First-principles data

HSE06 on r²SCAN geometries run on a-InGaZnO4 (low density, 4.75 g/cc), In atom (bonded to 5 O; to 6 O without the defect; 2.46 Å from the defect) at interstitial H (charge +1; as a hydroxyl; nearest metals Zn at 2.4 Å, In at 2.5 Å, Zn at 2.8 Å, Zn at 2.9 Å and Ga at 3.2 Å) (remark: such values missed their lab check, which had only other elements; a learned potential made the glass; includes a lasting rearrangement of the glass) finished: ¹¹⁵In C_Q = 164 MHz